Crystal; Space group; System; Theory; Remark; Specific surface energy [J/m²]
CaLaMnNbO6; Pc; (001) surface; r2SCAN; -; 1.16
Ba₅Sb₂O₂; Cc; (101) surface plane; r2SCAN; -; 0.52
VCoSi; Pnma; (210) surface plane; r2SCAN; -; 2.49
Mg₈In₇WF₄₀; C2; (401̄) surface plane; r2SCAN; -; 0.58
NdMgCu4; F-43m; (100) surface; r2SCAN; -; 1.31
Sr₈CeZr₇O₂₄; P1̄; (023̄) surface plane; r2SCAN; -; 1.23
BaCu₄S₄; I4/m; (130) surface plane; r2SCAN; -; 0.37
Hf2Si; I4/mcm; (312) surface; PBEsol; -; 2.41
Ti₄V₃Mn₅; Amm2; (110) surface plane; r2SCAN; -; 2.27
YHf5N4; C2/m; (201) surface; r2SCAN; -; 2.07
Cs₁₂RhIr₃F₂₈; Immm; (101̄) surface plane; r2SCAN; -; 0.22
Ga4PbSb2Te; I-42m; (110) surface; r2SCAN+rVV10; -; 0.58
ThFe4Co; P-6m2; (11-22) surface; r2SCAN; -; 2.12
Sr₅Fe₅O₁₄; Pmmm; (012) surface plane; r2SCAN; -; 1.23
Ca2Cu2Ga; Immm; (013) surface; r2SCAN; -; 0.90
ScMo; Pm-3m; (221) surface; r2SCAN; perhaps lowered by a distortion; 0.87
La₂Cu₂Al; Immm; (013) surface plane; r2SCAN+rVV10; -; 1.15
CuMg₂IrO₆; P1; (012) surface plane; r2SCAN; may be polar; 1.29
Nd₅Ta₂O₁₂; C2/m; (001) surface plane; r2SCAN; -; 1.11
Cu₅GeO₄; P2₁/c; (011) surface plane; r2SCAN; perhaps lowered by a distortion; 0.61
ErCuGe; P6₃mc; (101̄3) surface plane; PBEsol; -; 1.56
YUPd₆; P4/mmm; (112) surface plane; r2SCAN; -; 1.52
Sr16Ni15IrO48; P-1; (111) surface; r2SCAN+U; -; 1.11
Fe4AlGe; C2/m; (010) surface; r2SCAN; -; 1.90